At the r²SCAN+rVV10 on rescaled PBEsol geometries level, the solute element W at the (111)-oriented free surface of Ir (space group No. 225) (W dopant occupying a step-edge Ir lattice site, one dopant per 8.1 Å step length, non-reconstructed (332) vicinal slab, 12.5 Å terraces, close-packed B-step with a triangular microfacet) shows a local magnetic moment on W of 0.0 Bohr magnetons.

According to r²SCAN, W migration by the vacancy mechanism in Al (space group Fm-3m) (on Al's site, paired with a vacancy of Al) has a m_W, lowest-energy state of 0 Bohr magnetons, a relaxation volume Ω_rel of the lowest-energy state of -7.7 Å3 and a shortest W-Al distance in the lowest-energy state of 2.77 Å.